Formula, Symmetry, Case, Method, Remark, Result
In2Ge2ScGaTe6, C2, -, SCAN+rVV10, doubtful: it includes the strain energy of another functional's geometry, formation energy referenced to the Imm2 phases of InGeGaTe3 and InGeScTe3 -7.174 meV atom⁻¹
CdZnSi2Sb4, I-4, -, PBEsol, -, formation enthalpy 0.08 eV atom⁻¹
Sr4HfPbO8, P2/m, +2.25% shear strain between [001] and [010], HSE06, -, calculated min. direct gap 3.526 eV; E_strained − E_unstrained 1.574 meV atom⁻¹; τ 1.478 GPa
Sc2CrN3, C2/m, -, PBEsol, -, magnetization M 0.00 μ_B/atom